Crystal  Symmetry  Functional  Result
Hg₂AgInSe₄  I-42m, #121  PBEsol  G_Hill 14.39 GPa; Hill-averaged Young's modulus 39.58 GPa; elastic stiffness coefficient c11 63.64 GPa; elastic stiffness coefficient c12 47.68 GPa; elastic stiffness coefficient c13 47.45 GPa; elastic stiffness coefficient c33 62.82 GPa
BaSr₂Te₃  P-3m1, #164  r2SCAN  G_Hill 20.61 GPa; Hill-averaged Young's modulus 51.28 GPa; elastic stiffness coefficient c11 58.96 GPa; elastic stiffness coefficient c12 17.26 GPa; elastic stiffness coefficient c13 23.68 GPa